Computed values

crystal, method, remark, effective work function (EWF) [eV]
film of Pb on HfSiO₄, r2SCAN, a learned potential made the glass; this method failed a lab check: effective work function on HfO₂, 4.22